Computed values

r²SCAN gives Mg3Si2GeSb6 (P31m) a formation energy per atom of 0.02 eV atom⁻¹. GGA-PBE gives VPtS$_2$Se$_2$ (P-3m1, trigonal) (remark: doubtful: it includes the strain energy of another functional's geometry) a formation energy per atom of -0.51 eV atom⁻¹. rev-vdW-DF2 gives Ti$_2$Si$_3$C$_3$Sn$_2$ (R3m, rhombohedral) a formation energy per atom of 0.32 eV atom⁻¹. SCAN predicts that Cs$_2$SeBr$_6$ (Fm-3m, cubic) (remark: doubtful: it includes the strain energy of another functional's geometry) has a formation energy per atom of -1.24 eV atom⁻¹. r²SCAN predicts that TaNbS$_5$ (I4mm, tetragonal) (remark: doubtful: it includes the strain energy of another functional's geometry) has a formation energy per atom of -0.60 eV atom⁻¹. MS2 gives MgIn3 (P4/mmm) (started as Cmmm) (remark: doubtful: it includes the strain energy of another functional's geometry) a formation energy per atom of -0.04 eV atom⁻¹. MACE-MPA-0 (machine-learned potential) predicts that ordered In$_{0.5}$Al$_{0.5}$N (P-4m2, tetragonal) has a formation energy per atom of -0.65 eV atom⁻¹. GGA-PBEsol predicts that SnGe$_2$ (Pnnm, orthorhombic) (remark: doubtful: it includes the strain energy of another functional's geometry) has a formation energy per atom of 0.25 eV atom⁻¹. GGA-PBE gives NiAs-type TiAs (P63/mmc) a formation energy per atom of -0.91 eV atom⁻¹. AM05 predicts that BeZn3O4 (I-42m) (remark: doubtful: it includes the strain energy of another functional's geometry) has a formation energy per atom of -1.67 eV atom⁻¹. PBE+D3(BJ) predicts that V2Mo2S5Se3 (P3m1) has a formation energy per atom of -0.88 eV atom⁻¹. r²SCAN gives ordered CdS$_{0.5}$Se$_{0.5}$ (Amm2, orthorhombic) (remark: doubtful: it includes the strain energy of another functional's geometry) a formation energy per atom of -0.55 eV atom⁻¹. SevenNet-l3i5+D3(BJ) (machine-learned potential) gives PbTiO3 (Amm2) a formation energy per atom of -2.37 eV atom⁻¹. Experiment gives PbTiO3 (macedonite, P4mm) a formation enthalpy of -1198.7 kJ/mol (298.15 K). AM05 predicts that Zr2P (P-62m) (remark: doubtful: it includes the strain energy of another functional's geometry) has a formation energy per atom of -1.14 eV atom⁻¹. GGA-PBEsol gives FeSi (F-43m, cubic) a formation energy per atom of 0.77 eV atom⁻¹. As measured, FeSi (P213) has a formation enthalpy of -80.6 kJ/mol (298 K). PET-OMAD-S (machine-learned potential) predicts that Al$_4$Zr$_3$C$_6$ (R-3m, rhombohedral) has a formation energy per atom of -0.49 eV atom⁻¹.